DFT results

AlH2(Me-amd) adsorbed on Al/Co-terminated CoAl(110), Me-amd: N,N'-dimethylacetamidinate
functional: detailed balance with unit sticking on optB88-vdW//rev-vdW-DF2
remark: the same calculation in rev-vdW-DF2 missed its lab check on binding energies
log10 of the desorption rate constant in s⁻¹ at 200 °C: -19.8
log10 of the desorption rate constant in s⁻¹ at 300 °C: -13.4
log10 of the desorption rate constant in s⁻¹ at 400 °C: -8.8

cubic diamond (C), lattice vacancy, most stable configuration of each charge state
functional: DD-r²SCAN
relaxation volume of the defect with charge +1, electron chemical potential at the VBM: 0.8 Å^3
relaxation volume in charge state +1 with the Fermi level at the conduction band minimum: 1.6 Å^3
minimum dE_f/dε over defect orientations for biaxial tensile strain in the (001) plane, q = +1, E_F at the VBM: -75 meV/%
largest (most positive) strain derivative of the formation energy among defect orientations, (001) biaxial tension, charge state +1, Fermi level at the valence band maximum: -23 meV/%
strain derivative of the defect formation energy for uniaxial stress along [110] (tensile strain positive), charge state +1, E_F at the VBM, minimum over defect orientations: -76 meV/%
maximum strain derivative of the defect formation energy over orientations, uniaxial tension along [110], charge state +1, Fermi level at the VBM: 2 meV/%

aq. H2O2 oxidation of GeH(SiH3)F-SiH3 (Ge-Si bond, SiGe cluster model), 3 additional explicit water molecules, 1 M etchant, stepwise oxidation
functional: ωB97M-V/SMD//B3LYP-D4
remark: this method missed its lab check; the change with temperature is unreliable; ωB97M-V's barriers for Ge and SiGe are far above those from measured etch rates
Gibbs energy of activation at 80 °C taken as the largest increase from the reactants or any preceding minimum: 110.3 kJ mol⁻¹
log₁₀(k_TST/s⁻¹) per bond (80 °C, [etchant] = 1 M): -3.4

nitrogen substituting for oxygen together with added fluorine near the amorphous Al2O3/amorphous InGaZnO4 interface, in the amorphous InGaZnO4, 2.5 Å away from interface 1
functional: DFT (r2SCAN)
remark: one site in one model; includes a wider rearrangement of the stack; its depth differs with its charge; not checked against measurements
passivation reaction energy referenced to F2 molecules, with the Fermi level at mid-gap of amorphous InGaZnO4 (negative = exothermic): -2.71 eV
DFT reaction energy of HF passivation with 1/2 H2 by-product, E_F at mid-gap in amorphous InGaZnO4 (negative values exothermic): 0.10 eV